Compound, Space group, Functional, ΔE_mix vs. P213 IrSbSe and P213 IrSbS [meV per atom]
ordered IrSbSe0.5S0.5, P2_1, DFT (PBEsol), 11.79